First-principles data

Within HSEsol, MgZn15Be16Te32 (I-4m2) is found to have a net magnetization of 0.00 μB/atom.

AlTaN₂ (P6₃/mmc) was studied in r2SCAN meta-GGA, where its net magnetization equals 0.00 μB/atom.